First-principles data

cubic AlRu₇ [Fm3̄m, No. 225], +4.5% shear strain between [110] and [001] | DFT (r2SCAN) | average nearest-neighbor distance ⟨dNN⟩: 2.640 angstrom | shortest Ru–neighbor distance in the first coordination shell: 2.640 angstrom | d_max from Ru to its first coordination shell: 2.725 angstrom
hexagonal AgZnZr [P6̄2m, No. 189], +2.4% shear strain between [0001] and [1-100] | DFT (r2SCAN) | average nearest-neighbor distance ⟨dNN⟩: 2.690 angstrom | shortest Ag–neighbor distance in the first coordination shell: 2.611 angstrom | d_max from Ag to its first coordination shell: 2.950 angstrom
B₂O₃-I, +3% uniaxial strain along [0001], other dimensions held | DFT (r2SCAN) | average nearest-neighbor distance ⟨dNN⟩: 1.368 angstrom | shortest B–neighbor distance in the first coordination shell: 1.365 angstrom | d_max from B to its first coordination shell: 1.374 angstrom
HfTaW2C4 [C2/m], +1.6% biaxial strain in the (001) plane, other dimensions held | DFT (r2SCAN) | average nearest-neighbor distance ⟨dNN⟩: 2.199 angstrom | shortest W–neighbor distance in the first coordination shell: 2.154 angstrom | d_max from W to its first coordination shell: 2.364 angstrom